DFT results

Q: What does HSE give for Y on the Hf site next to the H interstitial in ordered Hf0.5Zr0.5O2 [Pc] (polar orthorhombic phase, Hf and Zr in alternate (001) planes, charge +1, spin 1/2, about C1 symmetry, nucleus: O with 2 Zr at 2.11 to 2.16 Å, 1 O at 2.34 Å and 1 Y at 2.38 Å, with the most spin)?
A: The site-projected net spin of p character (PAW sphere) is 0.511 electrons.

Task: estimate the RPBE//r²SCAN+rVV10 result for the reaction O-H* + Ge(OMe)4 → O-Ge(OMe)3* + MeOH (first ligand exchange) on α-Al2O3(0001) hydroxylated to 15.3 bridging OH/nm² (calculated in a cell of 1.37 square nanometers) (remark: not checked against measurements).
Answer: overall reaction energy ΔE (isolated reactants → isolated products) 0.49 eV, overall reaction energy at the most favourable site found (isolated reactants → isolated products) 0.26 eV, net energy change for adsorption plus surface reaction, starting from separated reactants and excluding product desorption 0.32 eV and ΔE_des (gaseous product) 0.17 eV